Simulation summary

Task: estimate the r²SCAN result for the (101) surface plane of paraelectric PbBi2Nb2O9 (remark: perhaps lowered by a distortion).
Answer: surface energy 0.73 J/m2

Q: What does r²SCAN give for Ho4GaGe3 (Pmm2)?
A: The density is 8.79 g/cm³, the energy above competing phases is 8 meV/atom and the states at Fermi level is 0.50 per eV per atom.

Task: estimate the phonons alone in PBEsol, with the spins held in order, at 300 K result for Cu2MnTe3 (P21/m) (remark: relaxed again to a volume 10% smaller than its try's).
Answer: phonon-limited mean free path of electrons at 300 K 5.17 nm and phonon-limited resistivity at 300 K 63.57 μΩ cm

Q: What does r2SCAN with independent particles and G0W0's gap give for In2AlN3 (Cmc21) (gap: G0W0, wavelength: 589, thickness: 500)?
A: The spread of the onset of absorption between polarisations is 0.04 eV, the absorption coefficient at 589 nm is 0.00 per μm, the limiting solar efficiency of a film 500 nm thick is 16.7 % and the electronic permittivity by independent particles is 5.40.

Q: What does r²SCAN give for BeIn2O4 (Pnma)?
A: The formation energy is -2.12 eV/atom.

Q: What does r2SCAN+rVV10 give for the (001) surface of Cu2MgSiS4 (I-42m)?
A: The surface energy is 0.59 J/m2.

Task: estimate the r2SCAN+rVV10 result for the (0001) surface plane of D019 Ti3In (P63/mmc).
Answer: surface energy 1.80 J/m2

Q: What does r2SCAN+rVV10 give for the (010) surface of Hf2Sb3Te (Pnnm)?
A: The surface energy is 0.83 J/m2.

Task: estimate the r2SCAN+rVV10 result for KNbCl6 (C2/c).
Answer: volume 25.9 Å³/atom

Task: estimate the an optimally tuned hybrid (PBE-based, with a spin-orbit correction) result for In2Ga4O9 (P-3c1).
Answer: calculated excess of the least direct gap over the band gap, by the optimally tuned hybrid 0.07 eV

Q: What does Boltzmann transport in two models of scattering (r2SCAN's bands fitted to HSE06's, with spin-orbit coupling) give for ScInSe2 (R-3m) (temperature: 600, bands: hse06, doping: 19)?
A: The two-signed Seebeck coefficient at 600 K is -34 μV/K.

Q: What does isotropic Eliashberg theory in r2SCAN give for La3Ni2B2N3 (I4/mmm)?
A: The superconducting temperature by isotropic Eliashberg theory is 1.4 K.
Measurements on it find a superconducting temperature of 12 K.